ScInAl$_2$O$_6$ (R3); PBEsol (remark: doubtful: it includes the strain energy of another functional's geometry); enthalpy of mixing ΔH$_{mix}$ from the R32 end members ScAlO$_3$ and InAlO$_3$ -0.090 meV per atom
MgZnSe2 (P3m1); PBEsol; hole eff. mass (directional harmonic avg.) 0.337 m₀; polycrystalline shear modulus in the Voigt-Reuss-Hill approximation 19.24 GPa; Young's modulus (Voigt–Reuss–Hill average) 51.70 GPa; C$_{11}$ 82.39 GPa; C$_{12}$ 43.37 GPa
WMo$_3$SSe$_7$ (P3m1), neutral W-on-Se antisite defect (site 5 of 7), 36-atom cell, from the pure elements; PBE (remark: doubtful: it includes the strain energy of another functional's geometry); E$_f$ 5.50 eV
PtPdSi (F-43m), (110) surface, 6.1 Å film; PBE; vacuum work function 4.86 eV
(11-20)-oriented AlN surface, 9.4 Å film; HSE06; calculated VBM–CBM gap 4.17 eV [measured: bulk AlN (adamantine, P63mc): band gap = 6.2 eV (300 K)]
low cristobalite (SiO$_2$), (100) facet, 5.0 Å film; PBEsol; ionization potential 8.57 eV [measured: SiO2 (amorphous): ionisation energy = 9.4 eV]
delta′-NbN (P63/mmc), neutral Nb vacancy, 36-atom cell; PBE; density of states within about 0.4 eV of the Fermi energy 0.263 states/eV per atom
(001)-oriented Mg$_4$ZnO$_5$ surface (Immm), 7.5 Å film; PBEsol; average nearest-neighbor distance ⟨d$_{NN}$⟩ 2.033 angstrom; film thickness (nucleus to nucleus) 5.873 angstrom; minimum distance between any two atoms 1.995 angstrom
Li2CuO2 (Immm), neutral Li-on-Cu antisite, 25-atom cell, from the pure elements; MACE-MPA-0+D3(BJ) (machine-learned potential); E$_f$ -2.17 eV
GaAlBi2 (P3m1), neutral Al vacancy, 36-atom cell, from the pure elements; r2SCAN; E$_f$ 1.34 eV
ReSTe (R3m), atomically thin sheet, 2 layers; LDA; density of states within about 0.2 eV of the Fermi energy 0.823 states/eV per atom
CdSe, (10-10) surface slab, about 15 Å thick; PBE+D3(BJ); EA 4.56 eV
W$_2$MoO$_9$ (P-3m1); PBE; volume 14.0 Å^3/atom
InGaSSe (R3m); SevenNet-0+D3(BJ) (machine-learned potential) (remark: without LO-TO splitting); highest Γ-point phonon frequency 291 cm-1
TaNbCN (P3m1), (11-20) surface, 4.5 Å film; PBEsol; density of states within about 0.2 eV of the Fermi energy 0.667 states/eV per atom
YNbO$_4$ (P2/c); MACE-MPA-0 (machine-learned potential); K$_0$ 143 GPa